Calculations on an atomically thin sheet of Li₂PdI₆ in P-31m (2 layers) with HISS+SOC yield an electron affinity χ of 5.2 eV.